Calculated properties

| formula | symmetry | case | theory | result |
|---|---|---|---|---|
| Cu3Se2S | Cmcm | - | Boltzmann equation in the hybrid HSE06 | relative weight of the Wigner coherence term in κ_lat at 300 K (BTE with the HSE06 hybrid functional) 5.53 %; HSE06 average phonon linewidth-to-frequency ratio at 300 K 3.3 % |
| osarsite (OsAsS) | - | (100)-oriented surface | r2SCAN+rVV10 | γ_surf 1.8 J/m2 |
| cubic Zr₂CuS₄ | Fd-3m | - | G0W0 from r2SCAN | τe at 2 eV (G₀W₀) 1.8 fs; G0W0 electron inelastic scattering length at 2 eV 0.5 nm; G0W0 electron inelastic scattering length at 5 eV 0.85 nm; τh at 2 eV (G₀W₀) 11.7 fs; G0W0 hole inelastic mean free path at 2 eV 1.6 nm |
| tetragonal CuRb₂Br₅ | I4mm | - | r2SCAN+rVV10 | mass density 4.04 g/cm³; decomposition energy ΔEd (compound minus competing phases) 33 meV per atom; cohesive energy of the solid 2.80 eV per atom |
| orthorhombic Si₂Se (010) surface | Ama2 | - | DFT (r2SCAN) | γ_surf 0.8 J/m2 |
| γ-sulfur trioxide trimer | - | - | r2SCAN, static, by perturbation theory | maximum static SHG coefficient for parallel polarizations 0.47 pm/V; powder-averaged static SHG coefficient 0.279 pm/V |
| rhombohedral Zr₂Te₃ | R-3 | - | DFT (r2SCAN) | computed electronic band gap 0.0 eV |
| LiBaSb | P63/mmc | - | r2SCAN+rVV10 | mass density 4.66 g/cm³; decomposition energy ΔEd (compound minus competing phases) -69 meV per atom; cohesive energy of the solid 3.36 eV per atom |
| monoclinic In₂CuAsS₂ | Cm | - | r2SCAN+rVV10 | net magnetic moment μ 0.0 μB per atom |
| hexagonal PtCaP | P6₃/mmc | - | r2SCAN+rVV10 | net magnetic moment μ 0.0 μB per atom |
| monoclinic Ga₃IrY₂ | Cm | - | DFT (r2SCAN) | compression modulus 97 GPa |
| Zr2NiAl3 | R-3m | (11-23) surface, no spin | DFT (PBEsol) | E_vac − EF 4.0 eV |
| tetragonal In₃ZrMg₂ | P4/mmm | spin-orbit: if heavy | DFT (r2SCAN) | ω_log 10.0 meV; intrinsic London penetration depth from r²SCAN, with any correction for spin-orbit coupling 48 nm; coherence length ξ of the defect-free superconductor from r2SCAN, with any correction for spin-orbit interaction 254 nm; relative spread of the superconducting gap over the Fermi surface (r2SCAN, with any SOC correction) 42 %; product λ⟨ω²⟩ of EPC constant and mean square phonon frequency in r2SCAN, with any SOC correction 119 meV² |
| monoclinic Bi₂BaO₄ | C2/m | - | hybrid DFT (HSE06) | computed electronic band gap 3.7 eV |
| tetragonal Ni₇Mn₃Ge₂ | I4/mmm | - | DFT (r2SCAN) | compression modulus 170 GPa |
| ZnBe3Te4 | I-42m | - | DFT (r2SCAN) | mass density 5.21 g/cm³; decomposition energy ΔEd (compound minus competing phases) 10 meV per atom; cohesive energy of the solid 3.22 eV per atom |